[PBEsol] Zr₃Si₃N₈ (R3, #146) (remark: doubtful): average nearest-neighbor distance at the 4-coordinate Zr site = 2.098 Å
[PBE] ZrGe₃Si₂N₈ (Pm, #6): average nearest-neighbor distance at the 4-coordinate Zr site = 2.011 Å
[PBEsol] ZrSiN2O (Cc): average nearest-neighbor distance at the 4-coordinate Zr site = 2.070 Å
[PBE] ZrSi₂O₆ (C2, #5): average nearest-neighbor distance at the 4-coordinate Zr site = 1.964 Å
[LDA] ZrSiGeO₆ (P2, #3): average nearest-neighbor distance at the 4-coordinate Zr site = 1.936 Å
[LDA] ZrSiO₄ (Amm2, #38) (remark: doubtful): average nearest-neighbor distance at the 4-coordinate Zr site = 1.919 Å
[PBE] HfZrSi₈C₁₀ (Cm, #8): average nearest-neighbor distance at the 4-coordinate Zr site = 2.167 Å
[r2SCAN] Sn₂ZrGeS₄Se₄ (C2, #5): average nearest-neighbor distance at the 4-coordinate Zr site = 2.486 Å